## α-aluminum oxide in R-3c, C-C pair (C_Al–C_O), in its lowest form at each charge
r²SCAN results
remark: not checked against measurements
lowest eigenvalue of the elastic dipole tensor in charge state -1, with the Fermi level at the VBM (positive for lattice expansion): 3.0 eV
second-largest principal value of the elastic dipole tensor P_ij at q = -1 with the Fermi level at the valence band edge (positive sign for expansion): 4.5 eV
highest elastic dipole principal value for the defect with charge -1, Fermi level at the top of the valence band (expansion positive): 7.7 eV

## MoO2Cl2 on Si-terminated Mo3Si(110) with 17.7 preadsorbed Si atoms per nm², 1.35 nm² cell
rev-vdW-DF2 results
remark: this method missed its lab check on clean surfaces; the surface itself rearranges; the layer rearranges into a higher form than its reference, and a lower one may exist; an adsorbed state may be short-lived; it may split as it lands; the search may have missed a lower arrangement of the layer
E_ads − E_ads(clean surface), positive if weaker: 0.52 eV

## gas-phase ligand exchange Co(Me-amd)2 + AlH3 → CoH(Me-amd) + AlH2(Me-amd), Me-amd: N,N'-dimethylacetamidinate
PBE0-D3(BJ)//ωB97X-D3(BJ) results
remark: not checked against measurements
enthalpy change of the reaction at 298 K: -61.4 kJ/mol

## the gas-phase protolysis Rh(CH2CHCHCH2)Cp + HBr → Rh(CH2CHCHCH2)Br + CpH
r2SCAN-D4//ωB97X-D3(BJ) results
remark: the same calculation in ωB97M-V missed its lab check on transition metals' reaction enthalpies
enthalpy change of the reaction at 298 K: 73.6 kJ/mol

## the second intermediate in the aqueous cleavage of the Si-O bond of Si(NH2)(OH)2-OSiH3 (a cluster model of silicon oxynitride) by HO2⁻ (keeping its O-O bond), 3 further explicit waters, etchant at 1 mol/L, associative path; at this point: adduct
B3LYP-D4/C-PCM results
Si–O distance to the leaving group: 1.683 angstrom

## Nb3B4 in Immm
RPBE results
remark: not checked against measurements
resistivity–mean free path product for transport along a, constant-λ approximation: 8.84 ×10⁻¹⁶ Ω m²
resistivity–mean free path product for transport along b, constant-λ approximation: 10.9 ×10⁻¹⁶ Ω m²
ρ₀λ product along c (constant mean free path approximation): 12.5 ×10⁻¹⁶ Ω m²
direction-averaged ρ₀λ product (constant mean free path approximation): 10.5 ×10⁻¹⁶ Ω m²

## Ru(0001) covered by a quarter monolayer of hcp-hollow O in a (2×2) structure, band of the Ru-C stretch of CH bonded to two C and Ru (mixed with the skeletal bend at CH bonded to two C and Ru; one mode per cell) at the reacting site after the step RuCp2 → Ru(C5H5)* + C5H5*, 1.0 nm² cell
GGA-PBEsol results
remark: not checked against measurements; the product may have lower forms
absolute IR intensity A per cell (E-field perpendicular to the surface): 0.0 km/mol

## monoclinic zirconium dioxide, C-Sr pair (C_O–Sr_Zr), charge +1, spin 1/2, on the O site with 3 Zr at a mean 2.09 Å, about C1 symmetry
HSE06 results
remark: this charge is never the stable one
total carbon spin population: 0.56 electrons
total oxygen spin population: 0.29 electrons
total strontium spin population: 0.01 electrons
total zirconium spin population: 0.14 electrons

## monoclinic gallium(III) oxide, C-Cl pair (C_O–Cl_O), charge 0, spin 1/2, on the O site with 3 Ga at a mean 1.91 Å and the O site with 4 Ga at a mean 2.01 Å, about Cs symmetry, nucleus: Cl with 3 Ga at 2.21 to 2.49 Å, part of the defect, 2.92 Å from the atom with the most spin
PBEsol on HSE06 geometries results
remark: this charge is never the stable one
³⁵Cl nuclear quadrupole coupling constant e²qQ/h: -17.2 MHz
site spin magnetisation (Voronoi-cell integration): 0.013 electrons

## amorphous In-Ga oxide (In:Ga = 3:1), O atom (bonded to 2 In and 1 Ga; 2.54 Å from the defect) at interstitial H (charge +1; as a hydroxyl; nearest metals In at 2.6 Å, Ga at 2.6 Å, Ga at 2.7 Å, In at 2.9 Å and In at 2.9 Å)
r²SCAN results
remark: not checked against measurements; a learned potential made the glass; without the cell's charged background, about 0.2 eV higher per unit of positive charge; with the core hole its sign may differ
initial-state ΔBE(O 1s) vs. the O mean in the defect-free film: -0.19 eV
O 1s BE shift (initial state only, same atom, defective minus pristine): 0.30 eV

## S-substituted reconstructed clean monoclinic HfO2(001), with 11.4 S per nm² on O sites, recoil ejection of HfS from the surface, kick along the outward normal to the group HfS as a whole with ligands that it shared with its neighbours, which has 2 Hf-O, 4 Hf-S and 2 S-Hf bonds to the surface and whose Hf lies 1.36 Å below the highest atom, 1.06 nm² cell at 0 K, one trajectory after a recoil of 19.54 eV
r2SCAN molecular dynamics results
rise in potential energy 13.79 fs into the simulation: 1.83 eV
rise in potential energy 25.1 fs into the simulation: 3.46 eV
rise in potential energy 39.41 fs into the simulation: 4.62 eV
rise in potential energy 54.77 fs into the simulation: 6.13 eV
rise in potential energy 70.55 fs into the simulation: 7.45 eV
rise in potential energy 86.11 fs into the simulation: 8.86 eV

## gaseous SiH2BrI, name: bromoiodosilane
binary-encounter-Bethe (BEB) theory on G0W0 levels//ωB97X-D3(BJ) results
remark: not checked against measurements
100 eV total electron ionisation (EI) cross-section: 12.4 Å²
200 eV total electron ionisation (EI) cross-section: 9.04 Å²
500 eV total electron ionisation (EI) cross-section: 4.96 Å²
1000 eV total electron ionisation (EI) cross-section: 2.92 Å²